{"compound": "wurtzite gallium monoarsenide", "space_group": "P63mc, hexagonal", "expt.": "GaAs (F-43m): bulk modulus 75.3 GPa (298 K, adiabatic)", "method": "GFN1-xTB (tight binding)", "bulk modulus K [GPa]": 54}
{"compound": "monoclinic ordered Ta0.5Nb0.5WO4", "space_group": "Pm, monoclinic", "system": "+3% axial strain along [001] at fixed cross-section", "method": "GGA-PBEsol", "DOS near EF (about ±0.4 eV) [states/eV per atom]": 0.398, "elastic strain energy [meV atom⁻¹]": 12.48, "uniaxial stress σ (positive in tension) [GPa]": 11.71}
{"compound": "tetragonal HfTlAlP2", "space_group": "P-4m2, tetragonal", "method": "GGA-PBEsol", "remark": "without LO-TO splitting", "highest optical phonon frequency at Γ [cm⁻¹]": 328}
{"compound": "VSe2", "space_group": "P-3m1", "method": "PBE+D3(BJ)", "remark": "not the ground state", "DOS near EF (about ±0.2 eV) [states/eV per atom]": 0.646, "average band velocity magnitude at EF [10⁵ m/s]": 3.336, "near-EF spin polarization [%]": 0.26, "isotropic shear modulus μ (Hill approximation) [GPa]": 34.73, "E_VRH [GPa]": 81.12, "elastic stiffness coefficient c11 [GPa]": 132.7}
{"compound": "monoclinic ordered Ta0.5Nb0.5P2", "space_group": "Cm, monoclinic", "system": "under uniaxial strain of +3.6% in the [100] direction", "method": "WC", "V/N [Å3/atom]": 16}
{"compound": "tetragonal titanium(IV) oxide", "space_group": "P42/nmc, tetragonal", "expt.": "TiO2 (anatase, I41/amd): hole mass 0.8 m_e", "method": "GGA-PBEsol", "remark": "doubtful", "harmonic mean of the directional hole effective masses [m0]": 1.125}
{"compound": "monoclinic Y2Sc3N5", "space_group": "C2/m, monoclinic", "system": "under uniaxial strain of -1.5% in the [100] direction", "method": "PET-OMAD-S (machine-learned potential)", "V/N [Å3/atom]": 12}
{"compound": "cubic trizinc diarsenide", "space_group": "Pn-3m, cubic", "expt.": "Zn3As2 (phase not stated): formation enthalpy -133.9 kJ/mol (298 K)", "method": "PET-MAD-S 1.6 (machine-learned potential)", "enthalpy of formation [eV per atom]": -0.1}
{"compound": "rhombohedral PdNi", "space_group": "R-3m, rhombohedral", "method": "LDA", "net magnetization [μ_B/atom]": 0.5}
{"compound": "InGaSeTe", "space_group": "Cm", "system": "-0.5% biaxial strain in the (100) plane", "method": "GGA-PBEsol", "cell length a [Å]": 17.83, "b [Å]": 4.131, "c [Å]": 8.184, "ρ [g/cm3]": 6.638, "average distance from each atom to its closest neighbor [Å]": 2.819, "shortest Ga–X distance (X in the first shell) [Å]": 2.755}
{"compound": "trigonal Pt2HgTe3", "space_group": "P-3m1, trigonal", "system": "ε_biax = -1% in the (0001) plane", "method": "MACE-MPA-0 (machine-learned potential)", "V/N [Å3/atom]": 26}
{"compound": "tetragonal Pb2HfNbO6", "space_group": "I4mm, tetragonal", "system": "at 5 GPa", "method": "GGA-PBEsol", "DOS near EF (about ±0.2 eV) [states/eV per atom]": 0.408}
{"compound": "orthorhombic CoPtSi2", "space_group": "Pmc21, orthorhombic", "system": "+2.25% biaxial (001) strain at constant perpendicular cell length", "method": "vdW-DF-cx", "DOS near EF (about ±0.2 eV) [states/eV per atom]": 0.208}
{"compound": "orthorhombic Hf2ZrSiO8", "space_group": "Pmm2, orthorhombic", "method": "GGA-PBEsol", "enthalpy of formation [eV per atom]": -3.1}
{"compound": "monoclinic Sn2Sb2Se5", "space_group": "Cm, monoclinic", "system": "ε_biax = +0.8% in the (001) plane", "method": "GGA-PBEsol", "average of the two in-plane principal stresses (tension taken as positive) [GPa]": 0.769}
{"compound": "monoclinic SnSi2O6", "space_group": "C2, monoclinic", "system": "ε_biax = +2.4% in the (010) plane", "method": "GGA-PBE", "cell length a [Å]": 9.580, "b [Å]": 4.933, "c [Å]": 5.900, "ρ [g/cm3]": 3.226, "average distance from each atom to its closest neighbor [Å]": 1.679, "shortest Si–X distance (X in the first shell) [Å]": 1.642}
{"compound": "triclinic ordered Rb0.5K0.5AsF6", "space_group": "P-1, triclinic", "system": "ε_biax = +1.6% in the (001) plane", "method": "r²SCAN", "elastic strain energy [meV atom⁻¹]": 0.742, "average of the two in-plane principal stresses (tension taken as positive) [GPa]": 0.500}
{"compound": "tetragonal ordered Sn0.5Si0.5O2", "space_group": "P-421m, tetragonal", "method": "r²SCAN", "elastic stiffness coefficient c44 [GPa]": 137.6, "polycrystalline Poisson's ratio ν (Hill average)": 0.258, "longitudinal acoustic velocity (polycrystalline average) [km/s]": 8.539, "polycrystalline shear wave velocity [km/s]": 4.877, "Debye temperature (elastic) [K]": 753.6}
{"compound": "orthorhombic ZrTiNbN3", "space_group": "Imm2, orthorhombic", "method": "WC", "theoretical bandgap energy [eV]": 0.0}
{"compound": "6H-carborundum", "system": "+2% biaxial (0001) strain at constant perpendicular cell length", "expt.": "unstrained SiC (6H, P63mc): hole mass 1 m_e (single overall value)", "method": "GGA-PBEsol", "harmonic mean of the directional hole effective masses [m0]": 0.503, "average of the two in-plane principal stresses (tension taken as positive) [GPa]": 11.12}
{"compound": "tetragonal CdSnO2", "space_group": "P4/nmm, tetragonal", "method": "rSCAN", "DOS near EF (about ±0.2 eV) [states/eV per atom]": 0.170}
{"compound": "trigonal ordered Ga0.25Al0.75N", "space_group": "P3m1, trigonal", "system": "under uniaxial strain of +1.6% in the [0001] direction", "method": "PET-MAD-S 1.6+D3(BJ) (machine-learned potential)", "V/N [Å3/atom]": 11}
{"compound": "cubic indium(II) telluride", "space_group": "Fm-3m, cubic", "system": "at 1 GPa", "method": "PET-OMat-S (machine-learned potential)", "remark": "without LO-TO splitting", "highest optical phonon frequency at Γ [cm⁻¹]": 73}
{"compound": "WMoO6", "space_group": "Fm-3m", "system": "+2.4% biaxial strain in the (001) plane", "method": "GGA-PBEsol", "V/N [Å3/atom]": 14}